ZnPd2Ni4Re (P-4m2, tetragonal); MACE-MPA-0 (machine-learned potential) (remark: without LO-TO splitting); highest optical phonon frequency at Γ: 233 cm⁻¹
Pb4SnSe2Te3 (R3m); MACE-MPA-0 (machine-learned potential) (remark: without LO-TO splitting); highest optical phonon frequency at Γ: 151 cm⁻¹
Ga3AuAs2Se2 (P-4m2, tetragonal); MACE-MPA-0 (machine-learned potential) (remark: without LO-TO splitting); highest optical phonon frequency at Γ: 245 cm⁻¹
InK3H2F4 (C2/m, monoclinic); GGA-PBEsol (remark: without LO-TO splitting); highest optical phonon frequency at Γ: 1610 cm⁻¹